Computed values

compound & space group & theory & bulk modulus B [GPa] & lab value \\
\hline
Mn1 O4 Pt1 & No. 10 & r2SCAN+U & 207 & - \\
Cs2Pd & Fm-3m & PBEsol & 10 & - \\
α-V$_{2}$O$_{5}$ & No. 59 & r2SCAN+D4 & 74 & bulk modulus = 50 GPa \\
GeSiAs2 & Cm & r2SCAN+rVV10 & 33 & - \\
MgZr3N4 & Pm-3m & r2SCAN & 245 & - \\
Cr1 N5 O1 P2 Si1 & No. 8 & r2SCAN & 261 & - \\
CaBi3Ge3Sb5O24 & P3 & r2SCAN & 134 & - \\
Mg3VS4 & R-3m & r2SCAN+rVV10 & 85 & - \\
Ir2 Pt1 Sb3 Ta1 Y2 & No. 119 & r2SCAN & 135 & - \\
Ag1 K1 O12 Te2 V2 & No. 147 & r2SCAN+U & 70 & - \\
Al1 Cd1 Cu1 Te3 & No. 8 & r2SCAN+rVV10 & 52 & - \\
BaC & C2/m & r2SCAN & 17 & - \\
ordered Nb$_{3}$Sn$_{0.25}$Ge$_{0.75}$ & No. 202 & LDA & 192 & - \\
N4 Ta3 Ti1 & No. 221 & r2SCAN & 341 & - \\
Cu1 F1 O4 Sr3 & No. 127 & r2SCAN+U & 99 & - \\
As1 F1 La1 & No. 64 & r2SCAN & 75 & - \\
O8 S2 Sn1 & No. 147 & r2SCAN+rVV10 & 37 & - \\
FeB-type MnB & No. 62 & r2SCAN & 272 & - \\
CoPt3O6 & P21/m & r2SCAN & 72 & - \\
Al1 Cu1 F7 Ga1 & No. 9 & r2SCAN+D4 & 33 & - \\
Mo8 N1 O15 & No. 1 & PBEsol & 276 & - \\
Al1 Cs3 O3 & No. 14 & r2SCAN & 25 & - \\
TiSnO4 & Pc & r2SCAN & 204 & - \\
Ba1 Mg1 O6 Pt2 & No. 20 & r2SCAN & 95 & - \\
Pb1 Se6 Si2 Zr1 & No. 149 & r2SCAN+rVV10 & 27 & - \\
YAs & P63/mmc & r2SCAN & 81 & - \\
As4 La5 O6 Ru4 & No. 139 & r2SCAN & 82 & - \\
Ag7 Cu1 Mg8 Sb8 & No. 5 & r2SCAN+rVV10 & 67 & - \\
Mo11 N22 Na6 Zn5 & No. 156 & PBEsol & 192 & - \\
Cu1 Fe2 S4 Zn1 & No. 121 & r2SCAN & 78 & - \\
Cs3KRe2N6 & Cm & r2SCAN & 29 & - \\
Bi2 K3 S6 Sc1 & No. 164 & r2SCAN+rVV10 & 48 & - \\